DFT results

| formula | theory | remark | result | lab value |
|---|---|---|---|---|
| orthorhombic SrZrO3(010) on a Ba2SnO4(001) substrate | r²SCAN+rVV10 | - | work per unit area to separate the interface into two free surfaces 2.59 J/m^2; minimum distance across the interface d_min 2.12 Å; interfacial dipole shift 1.73 eV | - |
| monoclinic BiVO4(010) on an AgTcO4(001) substrate | r²SCAN+rVV10 | - | work per unit area to separate the interface into two free surfaces 0.974 J/m^2; minimum distance across the interface d_min 2.48 Å; interfacial dipole shift 0.0985 eV | - |
| V2Se9(110) on an Ar(100) substrate | r²SCAN+rVV10 | - | work per unit area to separate the interface into two free surfaces 0.102 J/m^2; minimum distance across the interface d_min 3.72 Å; interfacial dipole shift 0.101 eV | - |
| Na(110) on a Ta2AlC(0001) substrate | r²SCAN+rVV10 | - | work per unit area to separate the interface into two free surfaces 1.60 J/m^2; minimum distance across the interface d_min 3.06 Å; ΔΦ (Na relative to Ta2AlC) -2.16 eV | - |
| CdSnAs2(110) on a Rb2SnCl6(100) substrate | r²SCAN+rVV10 | - | work per unit area to separate the interface into two free surfaces 0.156 J/m^2; minimum distance across the interface d_min 3.21 Å; interfacial dipole shift 0.401 eV | - |
| NbAu2(10-11) on a NiAl(110) substrate | r²SCAN+rVV10 | - | work per unit area to separate the interface into two free surfaces 3.15 J/m^2; minimum distance across the interface d_min 2.49 Å; ΔΦ (NbAu2 relative to NiAl) -0.143 eV | - |
| Pt(111)/MgO(110) interface | r²SCAN+rVV10 | this method failed a lab check: a work of adhesion's change between two substrates | reversible work per unit area to separate the interface into two free surfaces 2.15 J/m^2; adhesion work (no more than twice the surface energy of the metal) 2.15 J/m^2; θc 88.6 degrees | Pt on MgO: work of adhesion = 1.51 J/m² ((100) face, solid metal particles, ultrahigh vacuum, GISAXS particle shape) |
| TmAu(100) on a tetragonal YSi2(001) substrate | r²SCAN+rVV10 | - | work per unit area to separate the interface into two free surfaces 2.78 J/m^2; minimum distance across the interface d_min 2.69 Å; ΔΦ (TmAu relative to YSi2) -0.916 eV | - |
| Si2CN4(100) on a cubic GeTe(110) substrate | r²SCAN+rVV10 | - | work per unit area to separate the interface into two free surfaces 0.593 J/m^2; minimum distance across the interface d_min 1.92 Å; interfacial dipole shift 0.670 eV | - |
| R-3m LiCoO2(0001) on Pca21 ZrO2(210) | r²SCAN+rVV10 | - | work per unit area to separate the interface into two free surfaces 1.72 J/m^2; minimum distance across the interface d_min 1.75 Å; interfacial dipole shift -2.30 eV | - |
| ScAl3(100) on a bcc W(110) substrate, lattice match 2 | r²SCAN+rVV10 | - | work per unit area to separate the interface into two free surfaces 4.15 J/m^2; minimum distance across the interface d_min 2.55 Å; ΔΦ (ScAl3 relative to W) -0.502 eV | - |
| P-6m2 MoC(10-11) on P6/mmm Li3N(10-10) | r²SCAN+rVV10 | this method failed a lab check: work of separation | work per unit area to separate the interface into two free surfaces 2.00 J/m^2 | - |
| Fm-3m Ir(111) on Fm-3m Au(110), fit 4 | r²SCAN+rVV10 | - | work per unit area to separate the interface into two free surfaces 3.05 J/m^2; minimum distance across the interface d_min 2.66 Å; ΔΦ (Ir relative to Au) 0.555 eV | - |
| Cu(111) on a PbTi3O7(001) substrate | r²SCAN+rVV10 | this method failed a lab check: work of separation | work per unit area to separate the interface into two free surfaces 1.01 J/m^2 | - |
| Mo3Ge(110) on a Bi2Ir2O7(110) substrate, lattice match 3 | r²SCAN+rVV10 | - | work per unit area to separate the interface into two free surfaces 4.05 J/m^2; minimum distance across the interface d_min 1.98 Å; ΔΦ (Mo3Ge relative to Bi2Ir2O7) -0.524 eV | - |
| Pm-3m CsPbBr3(100) on Fm-3m NaBr(100) | r²SCAN+rVV10 | - | work per unit area to separate the interface into two free surfaces 0.374 J/m^2; minimum distance across the interface d_min 3.07 Å; interfacial dipole shift 0.192 eV | - |
| Zr(10-11) on an InAs(110) substrate, lattice match 2 | r²SCAN+rVV10 | this method failed a lab check: work of separation | work per unit area to separate the interface into two free surfaces 2.48 J/m^2 | - |
| B4C(010) on a CeO2(111) substrate | r²SCAN+rVV10 | - | work per unit area to separate the interface into two free surfaces 2.75 J/m^2; minimum distance across the interface d_min 1.40 Å; interfacial dipole shift 0.401 eV | - |
| Cmcm Sr2Ta2O7(010) on P42/mnm CoF2(100) | r²SCAN+rVV10 | - | work per unit area to separate the interface into two free surfaces 0.892 J/m^2; minimum distance across the interface d_min 2.07 Å; interfacial dipole shift -1.42 eV | - |
| AlF3(01-12) on a TiO2(100) (P4_2/mnm) substrate | r²SCAN+rVV10 | - | work per unit area to separate the interface into two free surfaces 1.11 J/m^2; minimum distance across the interface d_min 1.85 Å; interfacial dipole shift 2.45 eV | - |
| P42/mnm RuO2(110) on Pmn21 Cu2CdSiS4(010) | r²SCAN+rVV10 | this method failed a lab check: work of separation | work per unit area to separate the interface into two free surfaces 1.07 J/m^2 | - |
| Pd3Sn(110) on a Bi(0001) substrate | r²SCAN+rVV10 | - | work per unit area to separate the interface into two free surfaces 2.04 J/m^2; minimum distance across the interface d_min 2.78 Å; ΔΦ (Pd3Sn relative to Bi) 0.195 eV | - |
| KI(100) on a TlI(001) substrate | r²SCAN+rVV10 | - | work per unit area to separate the interface into two free surfaces 0.236 J/m^2; minimum distance across the interface d_min 3.46 Å; interfacial dipole shift -0.500 eV | - |
| tetragonal ZrO2(001) on a Mg3NF3(100) substrate | r²SCAN+rVV10 | - | work per unit area to separate the interface into two free surfaces 1.03 J/m^2; minimum distance across the interface d_min 2.01 Å; interfacial dipole shift 0.532 eV | - |
| Nb3B2(100) on a hexagonal BN(0001) substrate | r²SCAN+rVV10 | this method failed a lab check: work of separation | work per unit area to separate the interface into two free surfaces 0.624 J/m^2 | - |
| RuO2(100) on a Cu(100) substrate, lattice match 4 | r²SCAN+rVV10 | - | work per unit area to separate the interface into two free surfaces 1.96 J/m^2; minimum distance across the interface d_min 1.94 Å; ΔΦ (RuO2 relative to Cu) 1.17 eV | - |
| F-43m GaSb(100) on I4/mmm Sr2TiO4(001) | r²SCAN+rVV10 | - | work per unit area to separate the interface into two free surfaces 0.827 J/m^2; minimum distance across the interface d_min 1.90 Å; interfacial dipole shift 2.92 eV | - |
| I-42d CuAlS2(110) on F-43m BN(110) | r²SCAN+rVV10 | - | work per unit area to separate the interface into two free surfaces 0.952 J/m^2; minimum distance across the interface d_min 1.92 Å; interfacial dipole shift -0.191 eV | - |
| Ca(100) on a LiBr(100) substrate | r²SCAN+rVV10 | this method failed a lab check: work of separation | work per unit area to separate the interface into two free surfaces 0.471 J/m^2 | - |
| I4/mmm Sr2TiO4(001) on Pm-3m BaSnO3(100) | r²SCAN+rVV10 | - | work per unit area to separate the interface into two free surfaces 1.37 J/m^2; minimum distance across the interface d_min 2.02 Å; interfacial dipole shift -1.89 eV | - |
| TaB2(10-11) on a cubic ZrO2(110) substrate, lattice match 2 | r²SCAN+rVV10 | this method failed a lab check: work of separation | work per unit area to separate the interface into two free surfaces 1.75 J/m^2 | - |
| WB(112) on a Cu2ZnGeTe4(001) substrate | r²SCAN+rVV10 | this method failed a lab check: work of separation | work per unit area to separate the interface into two free surfaces 1.59 J/m^2 | - |